{"compound": "zircon (ZrSiO₄)", "system": "Sr dopant on a Zr site", "method": "HSE06", "r_min(Sr–O), charge state q = 0 [Å]": 2.25, "Sr off-site displacement, q = 0 [Å]": 0.20, "r_min(Sr–O), charge state q = -2 [Å]": 2.32, "Sr off-site displacement, q = -2 [Å]": 0.00}